1. Fe₂Ge₃ (P-4c2, #116), neutral C interstitial, 40-atom cell: r²SCAN+rVV10 (remark: doubtful) total spin moment per cell 2 μ_B, largest single-site spin moment (m_max) 1.418 μ_B
2. LaCoPb₂Si (Fmm2, #42): PBEsol elastic Debye temperature θD 241.5 K